Si(100)-(2×1):H,OH (one of each per dimer, OH at the same end of every dimer in a row), band of the O-H stretch of hydrogen-bonded OH bonded to Si (one mode per cell) at the reacting site after the step O-H* + Hf(NEtMe)4 → O-Hf(NEtMe)3* + HNEtMe, 1.2 nm² per periodic cell by GGA-PBEsol (remark: the product may have lower forms) -> average length of the stretching bonds 1.022 angstrom
SiO2(101) (α-cristobalite, 4.9 single silanols/nm²), band of the O-H stretch of weakly hydrogen-bonded OH bonded to Si (the higher in wavenumber of 2 such; one mode per cell) at the reacting site before the step Hf-O-H* + ZrCl4 → Hf-O-ZrCl3* + HCl (earlier: HfCl4 binds at O-H and loses Cl as HCl, then H2O replaces the grafted group's Cl with OH, releasing HCl (three times)), 1.6 nm² per periodic cell by r2SCAN+rVV10 -> average length of the stretching bonds 0.966 angstrom, Cartesian interatomic force constant along the bond 48.3 eV/Å², d_HB(H···O) 2.46 angstrom